solid C8H20Sb2 (SMILES C[CH2][Sb]([CH2]C)[Sb]([CH2]C)[CH2]C), 4 formula units per primitive cell of the P21/c molecular crystal
functional: rev-vdW-DF2
remark: this method missed its lab check on differences between like compounds; probably too high, as the crystal has no thermal expansion or disorder; the crystal's bond lengths may be wrong, to judge by measurements; the crystal's vibrations may need more k-points; the crystal's structure is less sure, from a coarse mesh
sublimation entropy at 298 K and 1 bar: 214 J/(mol K)

solid La(C5HMe4)3 (C5HMe4 has SMILES Cc1c(C)c(C)[cH-]c1C), molecular crystal, space group R-3, 2 formula units per primitive cell, hypothetical packing copied from the Ce analogue
functional: rev-vdW-DF2
remark: this method missed its lab check on differences between like compounds; probably too high, as the crystal has no thermal expansion or disorder
sublimation entropy at 298 K and 1 bar: 238 J/(mol K)